DFT results

Li2CdSiSe2STe (space group Cm), biaxial ε_∥ = +1.6%, (001) plane | PBEsol | lowest optical phonon frequency at Γ (imaginary shown as negative) 50.36 cm⁻¹ | mean clamped-ion dielectric constant 6.276 | mean long-wavelength refractive index 2.505
Hf3ZrC2N2 (space group Pmm2) | r2SCAN | resistivity ρ at 300 K 11.9 micro-ohm cm
zirconium titanium nitride (Zr5TiN6) (space group P-6m2) | PBEsol | ρ_ph(300 K) in the ab plane 27.30 micro-ohm cm | 300 K lattice-scattering resistivity along c 8.751 micro-ohm cm | dimensionless electron–phonon coupling λ_el-ph 0.339 | electron mean free path λ (300 K) 9.564 nm
Y2C electride (space group R-3m) | PET-OMAD-S (machine-learned potential) | elastic stiffness coefficient c11 125.3 GPa | elastic stiffness coefficient c12 38.33 GPa | elastic stiffness coefficient c13 16.48 GPa | elastic stiffness coefficient c33 67.10 GPa | elastic stiffness coefficient c44 -4.83 GPa
In2Al2Te5S (space group Cm) | r2SCAN+D3(BJ) | volume 31.5 A^3/atom
CsHSe (space group P21/m) | LDA | electron effective mass 0.32 mₑ
Mo2CuNi intermetallic (space group Pmm2) | HSE06 | E_form 0.24 eV per atom
Y3CoAl3Sn2 intermetallic (space group P-62m) | r2SCAN | E_form -0.66 eV per atom
Ga3NAs2 (space group P3m1) | r2SCAN | D_calc 5.503 g/cm³ | mean nearest-neighbour distance 2.210 Å | unit-cell parameter a 3.760 Å | cell parameter along the c axis 18.39 Å | Ga-site bond distance averaged over the first neighbor shell 2.297 Å
Ag4C2SO5 (space group Pm) | HSE06 (remark: doubtful: it includes the strain energy of another functional's geometry) | E_form -0.66 eV per atom
NbVW intermetallic (space group I4mm) | r2SCAN | DOS within ~0.2 eV of E_F 1.056 states/eV per atom | average v_F 4.428 10⁵ m/s
Na2ZnSiS4 (space group I-4) | PET-OMAD-S (machine-learned potential) | lowest optical phonon frequency at Γ (imaginary shown as negative) 79.39 cm⁻¹